DFT results

Within GGA-PBEsol, a vanadium substitutional on gallium in rock-salt GaN (substitution level 1/16) is found to have a net μ_spin per cell of 1.94 μ_B and a max. atomic spin moment ms of 1.706 μ_B.

Within r²SCAN+D3(BJ), a selenium substitutional on oxygen (Se_O) (3-fold site) in monoclinic RhLi2K2O4 in C2/m (substitution level 1/16) is found to have a net μ_spin per cell of 4 μ_B and a max. atomic spin moment ms of 0.603 μ_B.